First-principles data

r2SCAN run on tetragonal MgHgSi2As4 [I-4, No. 82], Sn-on-As substitution, 1/20 substitution finished: ΔE_sub = 1.74 eV
r2SCAN+rVV10 run on orthorhombic barium titanate, Na-on-Ti substitution, 1/8 substitution finished: ΔE_sub = 11.04 eV